## Zr2HgIn3 in Cmmm, (1 3 0)-oriented surface
r2SCAN results
E_vac − E_F: 4.32 eV

## Bi2TeS2 in R3m, (0001)-oriented surface
r2SCAN+rVV10 results
E_surf: 0.18 J/m²